Computed values

crystal; space group; theory; remark; result
double perovskite Cs₂NaScF₆; -; r²SCAN0; -; theoretical band gap 10.80 eV
Cs₂Ba(CO₃)₂; R3̄m; r²SCAN+rVV10; -; "shear modulus 12 GPa; Young's modulus 32 GPa"
EuAsO₄; I4₁/amd; r2SCAN; the magnetic order is undecided; "largest atomic moment 5.93 μB; magnetisation 0.85 T; lead of parallel spins over the best other order 1 meV per magnetic atom"
BiCuSCl₂; Cmcm; r²SCAN+rVV10; -; net magnetic moment 0.00 μB/atom